Calculated properties

InGaN2 (Pmn21), -2% uniaxial strain along [010] | GFN1-xTB (tight binding) | E_strained − E_unstrained 2.016 meV atom⁻¹ | σ (uniaxial, tension positive) -2.167 GPa
orthorhombic Zn₇SSe₆ (#44), +2.4% uniaxial strain along [100] | PBEsol | E_strained − E_unstrained 2.890 meV atom⁻¹ | σ (uniaxial, tension positive) 1.851 GPa
tetragonal Fe₄CoNi₃ (#99), -1.2% biaxial strain in the (100) plane | PET-OMat-S (machine-learned potential) | E_strained − E_unstrained 3.600 meV atom⁻¹ | mean biaxial stress (tension positive) -4.255 GPa
monoclinic IrCoSi₂ (#4), -1.2% uniaxial strain along [001] | PET-OMAD-S (machine-learned potential) | E_strained − E_unstrained 0.998 meV atom⁻¹ | σ (uniaxial, tension positive) -2.199 GPa
Sn3GeSi2N8 (Pm), -2% uniaxial strain along [001] | SevenNet-0 (machine-learned potential) | E_strained − E_unstrained 2.042 meV atom⁻¹ | σ (uniaxial, tension positive) -2.304 GPa
cubic BaTiO₃ (#221), +0.75% shear strain between [110] and [001] | PBEsol | E_strained − E_unstrained 0.160 meV atom⁻¹ | shear stress τ 0.948 GPa
Hf₃SnSe₂S₆, 2D sheet, +3% biaxial strain in its plane | PBE | E_strained − E_unstrained 17.58 meV atom⁻¹ | mean in-plane 2D stress (positive = tensile) 2.206 N/m
trigonal LaYSc₂O₆ (#164), +3.6% shear strain between [11-20] and [0001] | PBEsol | E_strained − E_unstrained 4.656 meV atom⁻¹ | shear stress τ 2.950 GPa
rhombohedral Ti₃HfCN₃ (#160), +2% biaxial strain in the (0001) plane, other dimensions held | GFN1-xTB (tight binding) | E_strained − E_unstrained 13.52 meV atom⁻¹ | mean biaxial stress (tension positive) 9.004 GPa
monoclinic TaW₆Mo (#10), +2% biaxial strain in the (001) plane, other dimensions held | PET-OMAD-S (machine-learned potential) | E_strained − E_unstrained 23.37 meV atom⁻¹ | mean biaxial stress (tension positive) 11.34 GPa
LuGaAl2O6 (R3), +2.4% biaxial strain in the (10-10) plane, other dimensions held | CHGNet 0.3.0 (machine-learned potential) | E_strained − E_unstrained 12.45 meV atom⁻¹ | mean biaxial stress (tension positive) 6.991 GPa
tetragonal ordered GaP₀.₅Sb₀.₅ (#115), +2% biaxial strain in the (001) plane | PBE+D3(BJ) | E_strained − E_unstrained 6.078 meV atom⁻¹ | mean biaxial stress (tension positive) 1.947 GPa